Simulation summary

Formula & Space group & Theory & m(Np) [μ_B] & m(O) [μ_B] \\
\hline
Np2O2Cl5 & C2/m & r2SCAN+U & 2.16 & -0.16 \\